First-principles data

We ran r²SCAN on Co₄WMoTi₆ (I4/mmm, #139) and found that its D(E) averaged from about 0.4 eV below to about 0.4 eV above EF is 0.878 states/eV per atom.
When InTi₅ (P2/m, #10) is calculated with SCAN, the D(E) averaged from about 0.4 eV below to about 0.4 eV above EF is 1.247 states/eV per atom.
We ran r²SCAN on BiRh₄Mn₄Sb₃ (P4̄3m, #215) and found that its D(E) averaged from about 0.4 eV below to about 0.4 eV above EF is 0.602 states/eV per atom, its spin polarization near the Fermi level is 2.71 %, its highest Gamma-point phonon wavenumber of the calculated cell is 212.2 1/cm, its highest spin magnetic moment among all atomic sites is 4.097 μ_B and its enthalpy of mixing ΔH_mix from the F4̄3m end members MnRhSb and MnRhBi is 0.777 meV/atom.
When IrRhPt10 (I4/mmm) is calculated with PBEsol, the D(E) averaged from about 0.4 eV below to about 0.4 eV above EF is 1.462 states/eV per atom, the GH is 88.26 GPa, the E_Hill is 240.8 GPa, the highest Gamma-point phonon wavenumber of the calculated cell is 210.2 1/cm, the enthalpy of mixing ΔH_mix from the P4/mmm end members RhPt₅ and IrPt₅ is -2.654 meV/atom and the Poisson's ratio νH in the Hill approximation is 0.364.
When ZrNb (Imma) is calculated with PBEsol, the D(E) averaged from about 0.4 eV below to about 0.4 eV above EF is 1.582 states/eV per atom.
We ran r2SCAN+SOC on MgZnHf4In6 (C2/m) and found that its D(E) averaged from about 0.4 eV below to about 0.4 eV above EF is 0.364 states/eV per atom.
We ran PBEsol on In₅YMg₂O₂ (I4/mmm, #139) and found that its D(E) averaged from about 0.4 eV below to about 0.4 eV above EF is 0.410 states/eV per atom and its highest Gamma-point phonon wavenumber of the calculated cell is 462.1 1/cm.
We ran rev-vdW-DF2 on A15 InNb₃ and found that its D(E) averaged from about 0.4 eV below to about 0.4 eV above EF is 1.356 states/eV per atom.